Simulation summary

crystal & symmetry & system & method & remark & magnetic moment [μ_B/atom] & experimental value \\
\hline
FeNi7B4 & Cmm2 & +1.5% shear strain between [001] and [010] & PBEsol+SOC & - & 0.15 & - \\
Ce₃Pt₄Ge₂Si₂ & Immm, No. 71 & at 3 GPa & hybrid DFT (HSE06) & doubtful: the cells may be in different spin or electronic states, so their differences needn't come from the stated change & 0.26 & - \\
CaFe₂B₂ & I4/mmm, No. 139 & at 2 GPa & DFT (PBEsol) & - & 0.32 & - \\
Ba₂MnTeO₆ & P4/mmm, No. 123 & P4/mmm ordering, 33% unlike pairs & hybrid DFT (HSE06) & - & 0.40 & - \\
Sc4FeCo3 & P4/mmm & - & rMS-RPBEl & - & 0.06 & - \\
Cs₂MnF₅ & P4/mmm, No. 123 & - & PBEsol+SOC & not the ground state & 0.50 & - \\
IrMn₃Ag₂ & Pm, No. 6 & -3% biaxial (001) strain at constant perpendicular cell length & hybrid DFT (HSE06) & - & 0.70 & - \\
Co₄Ru₃Al & Cm, No. 8 & constrained to the Co₄Cu₃Al lattice & DFT (PBEsol) & - & 0.39 & - \\
WCrSi₄C₆ & P3m1, No. 156 & +2.4% equibiaxial strain in (0001) & DFT (PBEsol) & - & 0.16 & - \\
Co₃Ag₄Cu & P2/m, No. 10 & +0.5% equibiaxial strain in (001) & DFT (PBEsol) & - & 0.62 & - \\
L12 PtNi₃ & Pm3̄m, No. 221 & - & DFT (LDA) & - & 0.54 & saturation moment per atom 0.415 μB (Cu3Au type, 0 K, ordered state) \\
HgPbMn2Te4 & C2/m & - & DFT (r2SCAN) & - & 1.13 & - \\